{"formula": "Ag7 Ir1", "sg": "Fm-3m", "case": "pressurized to 12 GPa", "xc": "r2SCAN", "theoretical bandgap energy [eV]": 0.00}
{"formula": "As3 W1 Y1", "sg": "P21/m", "case": "-1.5% biaxial strain parallel to (001)", "xc": "MACE-MPA-0 (machine-learned potential)", "V/N [Å^3/atom]": 29.9}
{"formula": "Li2 O4 U1", "sg": "I4/mmm", "xc": "PBEsol", "theoretical minimum vertical band gap [eV]": 2.242}
{"formula": "Al1 Ca1 Ga1 Pd5", "sg": "Cmcm", "xc": "PET-OMat-S (machine-learned potential)", "V/N [Å^3/atom]": 16.2}
{"formula": "Ge4 Se1 Te3", "sg": "Cm", "xc": "HSE06", "formation energy per atom [eV/atom]": -0.09}
{"formula": "Fe3 In4 Mn1", "sg": "P4/mmm", "xc": "PBEsol", "formation energy per atom [eV/atom]": 0.29}
{"formula": "Y4IrTe3", "sg": "Cmmm", "xc": "r2SCAN", "cell length a [angstrom]": 8.847, "cell length b [angstrom]": 12.31, "cell length c [angstrom]": 4.217, "volumetric mass density [g/cm3]": 6.731, "nearest-neighbor distance averaged over all atoms [angstrom]": 2.930}
{"formula": "Ti4Si2CN", "sg": "P-3m1", "xc": "MACE-MPA-0 (machine-learned potential)", "V/N [Å^3/atom]": 12.7}